Simulation summary

Q: What does TM give for HfNiGe [P6_3mc] (remark: doubtful: it includes the strain energy of another functional's geometry)?
A: The ΔHf is -0.82 eV/atom.

Q: What does DFT (LDA) give for TiSi [Cmmm] (remark: doubtful: it includes the strain energy of another functional's geometry)?
A: The ΔHf is -0.62 eV/atom.
Measurements on TiSi (Pnma) find a formation enthalpy of -164.6 kJ/mol, or -0.853 eV/atom (298 K).